First-principles data

Compound  Space group  System  Method  Remark  Result
Ru-Ni-Cu-Al compound Ru4NiCu3Al8  #38  +0.5% biaxial strain in the (010) plane  PET-OMat-S (machine-learned potential)  -  energy relative to the unstrained cell 0.492 meV/atom; mean in-plane stress, positive in tension 1.163 GPa
Nb2O5  Pmma  -2% biaxial strain in the (001) plane  MACE-MPA-0 (machine-learned potential)  -  energy relative to the unstrained cell 12.99 meV/atom; mean in-plane stress, positive in tension -8.139 GPa
rutile O2Pb  -  +3% shear strain between [001] and [110]  DFT-PBEsol  -  energy relative to the unstrained cell 1.748 meV/atom; shear stress 1.313 GPa
Ag-In-Sn-Bi compound Ag3InSnBi  #146  +3% shear strain between [0001] and [1-100]  DFT-PBEsol  doubtful: the cells may differ in a second way, such as a distortion that only some of them made, so their differences needn't come from the stated change  energy relative to the unstrained cell -0.266 meV/atom; shear stress 0.030 GPa
Ca2Al3Ga5  Amm2  +1% biaxial strain in the (010) plane  PET-OMat-S (machine-learned potential)  -  energy relative to the unstrained cell 1.151 meV/atom; mean in-plane stress, positive in tension 0.884 GPa
ClEu2H3  #164  +2.4% biaxial strain in the (0001) plane, other dimensions held  DFT-HSE06  doubtful: the result may have an error that comes from the set-up or the analysis  energy relative to the unstrained cell 3.137 meV/atom
BaPbAl4S8 (barium lead aluminum sulfide)  #89  +1.5% biaxial strain in the (100) plane  DFT-PBEsol  -  energy relative to the unstrained cell 2.860 meV/atom; mean in-plane stress, positive in tension 1.337 GPa
Se2Si  #164  +1.5% biaxial strain in the (0001) plane  rVV10  -  energy relative to the unstrained cell 4.900 meV/atom; mean in-plane stress, positive in tension 2.320 GPa
RhCo3Ag3Cu  P-4m2  -2.25% biaxial strain in the (110) plane, other dimensions held  SevenNet-l3i5 (machine-learned potential)  -  energy relative to the unstrained cell 16.00 meV/atom; mean in-plane stress, positive in tension -8.568 GPa
CsCl-type MnPd  -  +2.4% biaxial strain in the (001) plane, other dimensions held  DFT-HSE06  not the ground state; doubtful  energy relative to the unstrained cell 8.692 meV/atom
CsPrCdSe3 (cesium praseodymium cadmium selenide)  #63  -2% biaxial strain in the (001) plane  DFT-PBEsol  doubtful  energy relative to the unstrained cell 4.391 meV/atom
C28H14Cl2N4  P-1  +2.25% biaxial strain in the (001) plane, other dimensions held  rev-vdW-DF2  -  energy relative to the unstrained cell 0.801 meV/atom; mean in-plane stress, positive in tension 0.497 GPa
Li2PbS2Se2Sn  #3  -0.75% biaxial strain in the (001) plane  PET-OMat-S (machine-learned potential)  doubtful: it relaxed to a cell whose proportions differ from the given one's by over 8%  energy relative to the unstrained cell 0.218 meV/atom; mean in-plane stress, positive in tension -0.139 GPa
BaMoS4 (barium molybdenum sulfide)  #88  +1.6% biaxial strain in the (001) plane  PET-OMat-S (machine-learned potential)  -  energy relative to the unstrained cell 1.776 meV/atom; mean in-plane stress, positive in tension 0.594 GPa
Fe2S2SeTe  #6  +2% biaxial strain in the (100) plane  DFT-PBEsol  -  energy relative to the unstrained cell 9.906 meV/atom; mean in-plane stress, positive in tension 5.141 GPa; density of states within about 0.2 eV of the Fermi level 0.261 states/eV per atom
C10H6Ga2F4N4  C2/m  +1.5% uniaxial strain along [001]  rVV10  -  energy relative to the unstrained cell 0.047 meV/atom; uniaxial stress, positive in tension 0.048 GPa